Calculated properties

| Compound | Symmetry | Functional | Volume [Å³/atom] |
|---|---|---|---|
| TaZr2Ge2 | P4/mbm | BEEF-vdW | 18.6 |
| GaInAlTe3 | C2/m | PET-OMat-S (machine-learned potential) | 27.8 |
| ordered In0.5Al0.5Se | I4/mcm | SG4 | 24.4 |
| Sn2CaS5 | P-1 | PET-MAD-S 1.6 (machine-learned potential) | 24.6 |
| Ni4Pt7 | P-1 | DFT-PBEsol | 13.5 |
| LaIrGa3 | Fmm2 | PET-OMat-S (machine-learned potential) | 20.3 |
| Hf2GaC | P63/mmc | DFT-r2SCAN | 16.2 |
| InNa5S4 | P2_1/m | DFT-HSE06 | 23.5 |